First-principles data

| Compound | System | Theory | Remark | Result |
|---|---|---|---|---|
| H2O* dissociation to OH* and H* on Rh(211) with 1.7 preadsorbed methylcyclopentadienyl groups per nm² | in-plane cell area 1.78 nm² | harmonic transition-state theory on RPBE//rev-vdW-DF2 | the layer rearranges into a lower form than its reference; the layer has a lower arrangement that the search missed; counts from the reactant's rearranged layer | log10 kf(200 °C) in s⁻¹ 5.5; log10 kf(300 °C) in s⁻¹ 6.7; log10 kf(400 °C) in s⁻¹ 7.6 |
| the reaction Ir(CH2CHCH2)(CO)3* → Ir(CO)3* + CH2CHCH2* on Ir(211) precovered with 7.7 NH per nm² | 1.82 nm² cell | harmonic transition-state theory on r²SCAN+rVV10//rev-vdW-DF2 | the same calculation in rev-vdW-DF2 missed its lab check on clean surfaces' barriers; an adsorbed state may be short-lived; it may split as it lands; the barrier may be far too high, as the path may not begin at the reactant's lowest pose; may be too fast, as any rise to the separated fragments isn't counted | log10 kf(200 °C) in s⁻¹ 1.7; log10 kf(300 °C) in s⁻¹ 3.6; log10 kf(400 °C) in s⁻¹ 4.9 |
| surface step Ru(acac)_ad → Ru(CH3C(O)CHC(CH2)O)_ad + H_ad on ruthenium (10-11) | acac: acetylacetonate | harmonic transition-state theory on RPBE//rev-vdW-DF2 | close to its periodic image, so may depend on the cell's size | log10 kf(200 °C) in s⁻¹ 10.8; log10 kf(300 °C) in s⁻¹ 11.1; log10 kf(400 °C) in s⁻¹ 11.4 |
| reaction Mo(PhEt)2* → Mo(cyclo[C(CHCH3)CHCHCHCHCH])(PhEt)* + H* on Mo(321) precovered with 0.6 PhEt per nm² | 1.67 nm² cell, PhEt: ethylbenzene | harmonic transition-state theory on r²SCAN+rVV10//rev-vdW-DF2 | the same calculation in rev-vdW-DF2 missed its lab check on clean surfaces' barriers; an adsorbate's ring lies on the surface, and has nearly left its metal; may be too fast, as any rise to the separated fragments isn't counted | log10 kf(200 °C) in s⁻¹ 8.1; log10 kf(300 °C) in s⁻¹ 8.9; log10 kf(400 °C) in s⁻¹ 9.4 |
| the reaction CH3C(CH3)N* → CH3C(CH2)N* + H* on Al/Cu-terminated η2-CuAl(001) (axes b < c < a) | - | harmonic transition-state theory on optB88-vdW//rev-vdW-DF2 | the same calculation in rev-vdW-DF2 missed its lab check on barriers | log10 kf(200 °C) in s⁻¹ 2.2; log10 kf(300 °C) in s⁻¹ 3.9; log10 kf(400 °C) in s⁻¹ 5.0; log10 kb (s⁻¹ per site, unit coverages) at 300 °C 3.3 |
| reaction Al(acac)I* → Al(acac)* + I* on Al-terminated NiAl(100) | acac: acetylacetonate | harmonic transition-state theory on r²SCAN+rVV10//rev-vdW-DF2 | the same calculation in rev-vdW-DF2 missed its lab check on barriers; close to its periodic image, so may depend on the cell's size | log10 kf(200 °C) in s⁻¹ 6.9; log10 kf(300 °C) in s⁻¹ 8.0; log10 kf(400 °C) in s⁻¹ 8.8; log10 kb (s⁻¹ per site, unit coverages) at 300 °C 10.0 |
| the reaction Co(tmeda)Cl2* → Co(tmeda)Cl* + Cl* on Si-terminated CoSi2(111) precovered with 8.1 Cl per nm² | 1.49 nm² cell, tmeda: tetramethylethylenediamine | harmonic transition-state theory on RPBE//rev-vdW-DF2 | the surface itself rearranges; the barrier may be far too high, as the path may not begin at the reactant's lowest pose; only an estimate, as no saddle converged; may be too fast, as any rise to the separated fragments isn't counted | log10 kf(200 °C) in s⁻¹ -13.3; log10 kf(300 °C) in s⁻¹ -8.8; log10 kf(400 °C) in s⁻¹ -5.7 |
| reaction Al(CH3CH(CH2)CH3)(hfac)* → Al(CH3CH(CH2)CH3)* + hfac* on Al/Cu-terminated θ-CuAl2(101) | hfac: hexafluoroacetylacetonate | harmonic transition-state theory on r²SCAN+rVV10//rev-vdW-DF2 | the same calculation in rev-vdW-DF2 missed its lab check on barriers; the saddle has no imaginary mode on a rigid slab | log10 kf(200 °C) in s⁻¹ -1.1; log10 kf(300 °C) in s⁻¹ 1.5; log10 kf(400 °C) in s⁻¹ 3.3 |
| dissociation of MoBr3* into MoBr2* and Br* on the Si-terminated Mo3Si(110) surface precovered with 17.7 Si atoms/nm² | in-plane cell area 1.35 nm² | harmonic transition-state theory on rev-vdW-DF2 | this method missed its lab check on clean surfaces' barriers; the surface itself rearranges; an adsorbed state may be short-lived; the search may have missed a lower arrangement of the layer | log10 kf(200 °C) in s⁻¹ 10.7; log10 kf(300 °C) in s⁻¹ 11.0; log10 kf(400 °C) in s⁻¹ 11.2 |
| the reaction SiClI* → SiI* + Cl* on Si/Ti-terminated C54-TiSi2(131) (axes a < b < c) | - | harmonic transition-state theory on RPBE//rev-vdW-DF2 | no saddle was found on the path | log10 kf(200 °C) in s⁻¹ 13.0; log10 kf(300 °C) in s⁻¹ 13.1; log10 kf(400 °C) in s⁻¹ 13.1; log10 kb (s⁻¹ per site, unit coverages) at 300 °C 7.2 |
| reaction Ni(CH2CHCH2)(Cp)* → Ni(CH2CHCH)(Cp)* + H* on Ni/Si-terminated NiSi(111) precovered with 7.8 Ni per nm² | in-plane cell area 1.16 nm² | harmonic transition-state theory on optB88-vdW//rev-vdW-DF2 | the same calculation in rev-vdW-DF2 missed its lab check on clean surfaces' barriers; an adsorbed state may be short-lived; the barrier may be far too high, as the path may not begin at the reactant's lowest pose; may be too fast, as any rise to the separated fragments isn't counted | log10 kf(200 °C) in s⁻¹ 4.1; log10 kf(300 °C) in s⁻¹ 5.6; log10 kf(400 °C) in s⁻¹ 6.8 |
| decomposition of Si2H6* to SiH3SiH2* + H* on Ru/Si-terminated RuSi(110) in the CsCl structure type, preloaded with 13.4 O/nm² | in-plane cell area 0.97 nm² | harmonic transition-state theory on rev-vdW-DF2 | this method missed its lab check on clean surfaces' barriers; the surface itself rearranges; it may split as it lands; the layer has a lower arrangement that the search missed; the saddle has no imaginary mode on a rigid slab; may include a further rebuilding of the surface; DFT didn't follow the whole path | log10 kf(200 °C) in s⁻¹ 7.8; log10 kf(300 °C) in s⁻¹ 8.3; log10 kf(400 °C) in s⁻¹ 8.7 |
| dissociation of CH3* into CH2* and H* on the Si-terminated NbSi2(10-12) surface precovered with 11.7 Si atoms/nm² | in-plane cell area 1.53 nm² | harmonic transition-state theory on rev-vdW-DF2 | this method missed its lab check on clean surfaces' barriers; the layer has a lower arrangement that the search missed | log10 kf(200 °C) in s⁻¹ -4.2; log10 kf(300 °C) in s⁻¹ -1.2; log10 kf(400 °C) in s⁻¹ 1.0; log10 kb (s⁻¹ per site, unit coverages) at 300 °C -1.9 |
| reaction TaCp2(NH)* → TaCp(NH)* + (Cp)* on N-terminated ε-TaN(10-11) | - | harmonic transition-state theory on r²SCAN+rVV10//rev-vdW-DF2 | the same calculation in rev-vdW-DF2 missed its lab check on barriers; the barrier may be far too high, as the path may not begin at the reactant's lowest pose; an earlier saddle may be higher | log10 kf(200 °C) in s⁻¹ 6.6; log10 kf(300 °C) in s⁻¹ 8.0; log10 kf(400 °C) in s⁻¹ 9.0; log10 kb (s⁻¹ per site, unit coverages) at 300 °C 0.4 |
| SiH3N(CH3)2* → SiH2N(CH3)2* + H* step on Si-terminated t-MoSi2(112) at a C6H6 precoverage of 1.8 nm⁻² | in-plane cell area 1.65 nm² | harmonic transition-state theory on r²SCAN+rVV10//rev-vdW-DF2 | the same calculation in rev-vdW-DF2 missed its lab check on clean surfaces' barriers; an adsorbed state may be short-lived; the barrier may be too high, as the path starts above the reactants' lowest state; may be too fast, as any rise to the separated fragments isn't counted | log10 kf(200 °C) in s⁻¹ 6.4; log10 kf(300 °C) in s⁻¹ 7.7; log10 kf(400 °C) in s⁻¹ 8.6 |
| reaction Ru(dmbd)(CO)3* → Ru(dmbd)(CO)2* + CO* on Al-terminated RuAl(100) precovered with 14.9 Al per nm² | 1.61 nm² cell, dmbd: 2,3-dimethylbutadiene | harmonic transition-state theory on optB88-vdW//rev-vdW-DF2 | the same calculation in rev-vdW-DF2 missed its lab check on clean surfaces' barriers; the surface itself rearranges; an adsorbed state may be short-lived; the saddle has no imaginary mode on a rigid slab; the layer is metastable; the saddle is mainly another motion than the bond's breaking; may be too fast, as any rise to the separated fragments isn't counted | log10 kf(200 °C) in s⁻¹ 3.9; log10 kf(300 °C) in s⁻¹ 5.4; log10 kf(400 °C) in s⁻¹ 6.5 |